crystal & space group & functional & resistivity times mean free path along worst axis [×10⁻¹⁶ Ω m²] & spin polarisation of current [%] \\
\hline
barium palladium antimonide (Ba₆PdSb₂) & P-62m, hexagonal & r²SCAN+rVV10 & 43.9 & 12 \\